Simulation summary

formula	symmetry	case	theory	result	measured
SScSeY	Cm, monoclinic	-	LDA	calculated band gap 0.0 eV	-
beta-beryllium monoxide	-	pressurized to 5 GPa	mTASK	calculated minimum direct band gap 10.17 eV	BeO (wurtzite, P63mc) at ambient pressure: band gap = 10.63 eV (77 K, direct)
AgInSTe	Cc, monoclinic	-	PBEsol	ΔE$_{f}$ -0.3 eV atom⁻¹	-
AgBaCuS$_{3}$SeSn	P1, triclinic	-	SOGGA	volume per atom 24 Å³/atom	-